formula; functional; remark; Schottky barrier Φ_n [eV]; Schottky barrier Φ_p [eV]
Zr2InN(10-10) (P63/mmc)/Ca3SnO(110) (Pm-3m) Schottky contact; r2SCAN+rVV10 with HSE06 band edges; this method failed a lab check: a barrier's change between two metals on one substrate; 0.556; -0.315